First-principles data

Formula, System, Method, Remark, Result
amorphous In-Ga-O with In:Ga = 1:2, "O atom (bonded to 1 In and 3 Ga; 2.69 Å from the defect) at interstitial H (charge -1; as a hydroxyl; nearest metals Ga at 2.5 Å, Ga at 2.5 Å, Ga at 2.5 Å, Ga at 2.6 Å and In at 2.8 Å)", DFT-r2SCAN, "such values missed their lab check; a learned potential made the glass; metals trap two of the electrons, and in HSE06 such forms are almost never as stable as charge +1; includes a lasting rearrangement of the glass", ¹⁷O quadrupolar coupling constant C_Q 2.08 MHz; quadrupolar asymmetry parameter ηQ 0.78
amorphous Ga-Zn-O with Ga:Zn = 2:1, "O atom (bonded to 1 Ga and 2 Zn at 1.87 to 1.95 Å), defect-free, quenched sample 8", HSE06 on r²SCAN geometries, such values missed their lab check; a learned potential made the glass, ¹⁷O quadrupolar coupling constant C_Q 5.35 MHz
amorphous In-Ga-O with In:Ga = 1:5, "O atom (bonded to 1 In and 2 Ga; 2.96 Å from the defect) at an O vacancy (charge 0; the missing O was bonded to 4 Ga; nearest metals Ga at 1.9 Å, Ga at 1.9 Å, Ga at 2.4 Å, Ga at 2.8 Å and Ga at 3.1 Å)", DFT-r2SCAN, such values missed their lab check; a learned potential made the glass; includes a lasting rearrangement of the glass, ¹⁷O quadrupolar coupling constant C_Q 6.74 MHz; quadrupolar asymmetry parameter ηQ 0.46